First-principles data

Crystal; Case; Functional; Remark; Average interatomic distance in the bonds that stretch [Å]
(101) surface of α-cristobalite SiO2 with 4.9 Q³ silanols/nm²; band of the O-H stretch of OH bonded to Si (2 modes per cell) at the reacting site after the step Ga-O-H* + HfCl4 → Ga-O-HfCl3* + HCl (earlier: GaMe3 binds at O-H and loses Me as CH4, then H2O replaces the grafted group's Me with OH, releasing CH4 (twice)), 1.6 nm² cell; DFT (PBEsol); "another conformer than in r2SCAN+rVV10; the product may have lower forms"; 0.976